| crystal | space group | case | method | remark | net spin moment [Bohr magnetons per atom] | observed |
|---|---|---|---|---|---|---|
| CdMnSeTe | Cm | -1.5% uniaxial strain along [100] | DFT (r2SCAN) | - | 0.00 | - |
| CrPd3Co2O6 | C2/m, #12 | ε_biax = -0.75% in the (001) plane | DFT (PBEsol) | - | 0.25 | - |
| RuFe | Cmmm, #65 | at 16 GPa | LDA (VWN) | - | 1.40 | - |
| magnesium chromite | Fd-3m, #227 | under uniaxial strain of -2.4% in the [111] direction, other dimensions fixed | DFT (PBEsol) | not the ground state | 0.86 | - |
| FeCoB2 | Pmn21 | +3% biaxial strain in the (001) plane | DFT (PBE) | - | 0.29 | - |
| CoFe | R-3m, #166 | - | DFT (r2SCAN) | - | 2.35 | CoFe (phase not stated): saturation moment per atom 2.4 μB (293 K) |
| La2FeAlO6 | R-3, #148 | ε_biax = -0.8% in the (0001) plane | DFT (PBEsol) | doubtful: the run may have ended in a false, metastable or unconverged electronic or spin state | 0.10 | - |
| MnNi3F8 | P2/m, #10 | ε_biax = -1.6% in the (001) plane | LDA+U | - | 0.25 | - |
| P2FeGaO6 | R3m, #160 | - | DFT (PBEsol) | - | 0.50 | - |
| TaMn6Al3As3 | P-6m2 | - | DFT (PBEsol) | - | 0.88 | - |
| Co2Cu | P-3m1 | - | DFT (PBEsol) | - | 1.06 | - |
| HfCrCN | R3m, #160 | at 5 GPa | DFT (PBE) | - | 0.60 | - |
| CuNiCl4 | Cmmm, #65 | - | LAK | - | 0.32 | - |
| PrBi2O4I | P4/mmm | at 4 GPa | DFT (PBEsol) | - | 0.23 | - |
| VNbS4 | P-6m2, #187 | ε_biax = -1.2% in the (0001) plane | rVV10 | - | 0.17 | - |
| Li2V3O4F4 | Pm, #6 | - | PBE+U | - | 0.39 | - |
| HfZr2VO8 | Amm2, #38 | - | hybrid DFT (HSE06) | - | 0.08 | - |
| InMnO3 | P63/mmc | - | DFT (PBE) | not the ground state | 0.75 | - |
| GdTiB3C | Pbam, #55 | - | PBE+U | - | 0.00 | - |
| iron mononitride | I4/mmm, #139 | - | PW91 | - | 0.00 | - |
| WMo2VS8 | P3m1, #156 | under uniaxial strain of +2% in the [11-20] direction | PBE+D3(BJ) | - | 0.07 | - |
| Na4Mn7CoO16 | P2/m | - | PBE+U | - | 0.93 | - |
| CoNi2Cu | P4mm | -1% biaxial strain in the (001) plane | DFT-LDA | - | 0.65 | - |
| VF2 | P42/mnm | +1% biaxial strain in the (001) plane | HSE03 | - | 1.00 | - |
| wolframite nickel(II) tungstate | - | under uniaxial strain of +1.2% in the [100] direction | DFT (PBE) | - | 0.33 | - |
| MgCu2-type ZrFe2 | - | - | DFT (PBE) | - | 0.98 | saturation moment per atom 1.07 μB (C15) |
| CoNiAl2 | P2/m, #10 | (010) plane strained biaxially by +1.5%, remaining dimensions unchanged | WC | - | 0.19 | - |
| K2OsCl5Br | I4mm, #107 | ε_biax = +3% in the (001) plane | DFT (PBE) | - | 0.22 | - |
| sodium iridate | C2/m, #12 | under uniaxial strain of +2.4% in the [010] direction | DFT (PBEsol) | - | 0.16 | - |
| Fe2Co3Pt3 | P-4m2, #115 | - | DFT (PBEsol) | - | 1.48 | - |
| NaTl2MnO3 | P42/mnm | - | DFT (r2SCAN) | - | 0.00 | - |
| IrMn | P4/mmm | +2.4% biaxial strain in the (001) plane, other dimensions held | DFT-LDA | - | 0.00 | - |